Simulation summary

Formula & Space group & System & Theory & Remark & Result \\
\hline
TiHf2Ga & P4/mmm & - & r²SCAN & - & calculated band gap 0.0 eV \\
OsGaIn & I4mm & - & PET-OMat-S (machine-learned potential) & - & VRH shear modulus G 70.89 GPa; E$_{VRH}$ 179.6 GPa; second-order elastic constant C$_{11}$ 222.1 GPa; second-order elastic constant C$_{12}$ 117.5 GPa; second-order elastic constant C$_{13}$ 79.84 GPa; second-order elastic constant C$_{33}$ 174.6 GPa \\
Zn$_4$Se$_2$STe & Cm & - & r²SCAN & - & heat of formation -0.8 eV atom⁻¹ \\
Ba$_2$ZnSn & Fm-3m & - & r²SCAN & without LO-TO splitting & highest phonon wavenumber at q = 0 (without LO–TO splitting) 95 1/cm \\
Fe$_2$NiZnC & P4/mmm & - & HSE06 & - & net magnetic moment μ 1.2 Bohr magnetons per atom \\
Ti$_3$Mo$_2$Si$_2$C$_7$ & R3m & under biaxial strain of -1.5% in the (0001) plane & HSE06 & - & cell volume per atom 12 Å³/atom \\
ordered Sn$_{0.5}$Si$_{0.5}$P & I-42d & - & vdW-DF2 & - & density of states within about 0.2 eV of the Fermi energy 0.099 states/eV per atom \\
ScZn$_2$Si & P4/mmm & - & TPSS & - & calculated band gap 0.0 eV \\
CoAuAg$_2$ & R3m & cell parameters taken from PtAuAg$_2$ & HSEsol & - & net magnetic moment μ 0.5 Bohr magnetons per atom \\
PdAuSn & F-43m & - & HSE06 & doubtful: the cell is unstable against strain in DFT & second-order elastic constant C$_{11}$ 87.70 GPa; second-order elastic constant C$_{12}$ 111.3 GPa; second-order elastic constant C$_{44}$ -23.17 GPa \\
RuRhGa2 & P4/mmm & on the lattice of RuRhAl2 & LDA & - & density of states within about 0.2 eV of the Fermi energy 0.352 states/eV per atom; Fermi-surface average of v$_F$ 6.095 10⁵ m/s \\
CsYS$_2$ & P6$_3$/mmc & - & PET-OMat-S (machine-learned potential) & - & cell volume per atom 29 Å³/atom \\